DFT (r2SCAN) run on tetragonal BaMg2RhGa (P4/mmm) finished: Vzz at the Ba nucleus = -0.43 ×10²¹ V/m², EFG asymmetry parameter η at the Ba site = 0.00, magnitude of e²qQ/h at the Ba site = 2.47 MHz, Ba NQR frequency ν_NQR (highest line) = 1.23 MHz, Vzz at the Mg nucleus = -3.91 ×10²¹ V/m², EFG asymmetry parameter η at the Mg site = 0.29